Calculated properties

* Zr4Co7Ge6 [Im-3m], neutral Co vacancy (4-fold site), 34-atom cell, from the pure elements: LDA (remark: doubtful: it includes the strain energy of another functional's geometry) defect formation enthalpy ΔHf 1.92 eV
* TaCo [P63/mmc], neutral Ta-on-Co antisite, 36-atom cell, Co-rich: r²SCAN defect formation enthalpy ΔHf 1.00 eV
* Rb2CuF5 [P4/mmm], neutral V(Cu) defect, 32-atom cell, from the pure elements: optPBE-vdW (remark: doubtful: it includes the strain energy of another functional's geometry) defect formation enthalpy ΔHf 6.42 eV
* CeAgAs2 [P4/nmm], neutral Ag(As) defect (next to 4 Ag and 4 Ce), 32-atom cell, from the pure elements: PET-OMat-S (machine-learned potential) defect formation enthalpy ΔHf 2.24 eV
* Na3Ba3SbBi2 [P31m], neutral Bi(i) defect, 27-atom cell, from the pure elements: MACE-MPA-0+D3(BJ) (machine-learned potential) defect formation enthalpy ΔHf 1.31 eV
* α-FeSO4, neutral V(Fe) defect, 36-atom cell, from the pure elements: N12 (remark: doubtful: it includes the strain energy of another functional's geometry) defect formation enthalpy ΔHf 0.85 eV
* Ta4Nb4CN3 [P3m1], neutral N interstitial, 48-atom cell, from the pure elements: r2SCAN+SOC (remark: doubtful: it includes the strain energy of another functional's geometry) defect formation enthalpy ΔHf -1.58 eV
* KSrNb2O6F [Immm], neutral V(Nb) defect, 44-atom cell, from the pure elements: SevenNet-0 (machine-learned potential) defect formation enthalpy ΔHf 11.94 eV
* ordered Sc1.5Al0.5N [P63/mmc], neutral V(N) defect, 48-atom cell, from the pure elements: r2SCAN+D3(BJ)-ATM defect formation enthalpy ΔHf 5.08 eV
* Zr2ZnN [P63/mmc], neutral V(Zr) defect, 32-atom cell, from the pure elements: HSE06 (remark: doubtful: it includes the strain energy of another functional's geometry) defect formation enthalpy ΔHf 3.80 eV
* Ga2Al2NP3 [P1], neutral V(Al) defect (next to 2 N), 32-atom cell, from the pure elements: PET-OMat-S (machine-learned potential) defect formation enthalpy ΔHf 3.98 eV
* ordered Hf2.5Ti2.5Ge3 [Amm2], neutral O(i) defect, 32-atom cell, from the pure elements: SevenNet-l3i5 (machine-learned potential) defect formation enthalpy ΔHf -5.34 eV
* H6CdI2C2N2O2 [P-1], neutral V(I) defect, 30-atom cell, from the pure elements: LDA (remark: doubtful: it includes the strain energy of another functional's geometry) defect formation enthalpy ΔHf 3.23 eV
* Fe4GaGe3 [R3], neutral V(Fe) defect (next to 6 Fe, 2 Ga and 5 Ge), 32-atom cell, from the pure elements: MACE-MPA-0 (machine-learned potential) defect formation enthalpy ΔHf 0.70 eV
* BaLaPd2As2 [P-3m1], neutral O(i) defect, 24-atom cell, from the pure elements: vdW-DF-cx (remark: doubtful: it includes the strain energy of another functional's geometry) defect formation enthalpy ΔHf -2.88 eV
* La2Au7Al3 [P2/m], neutral B(i) defect, 24-atom cell, from the pure elements: SevenNet-l3i5 (machine-learned potential) defect formation enthalpy ΔHf 1.34 eV